PBEsol ΔSCF on r2SCAN+rVV10 geometries predicts that a surface Ga atom (bonded to 3 N, and to N of the adsorbate; level with the adsorbate-free surface's top heavy atom; Ga-N 1.91 to 1.96 Å, Ga-adsorbate N 2.03 Å) beside the adsorbed product of the step NH3 → NH2* + H* (NH3 dissociates at a bond to H) on bare GaN(10-10) (coverage 1.01 per nm²) (remark: its lab check passed, but had no case like this; its calibration, in a metal, may not carry over; the product may have lower forms) has a Ga 2p3/2 binding energy (referenced to the vacuum level of the adsorbate-free surface, calibrated to one measured line) of 1122.24 eV. r2SCAN ΔSCF on r2SCAN+rVV10 geometries gives a Ga atom (in C2H6GaO; bonded to O and C, and to 2 O of the surface) of the adsorbed product of the step O-GaEt2* + H2O → O-GaEt(OH)* + C2H6 (earlier: GaEt3 binds at O-H and loses Et as C2H6) on hydroxylated β-Ga$_2$O$_3$(010) surface with 5.8 terminal and 5.8 bridging OH groups per nm² (coverage 0.73 per nm²) (remark: its lab check passed, but had no case like this; its calibration, in a metal, may not carry over; the product may have lower forms) a Ga 2p3/2 binding energy (referenced to the vacuum level of the adsorbate-free surface, calibrated to one measured line) of 1122.85 eV.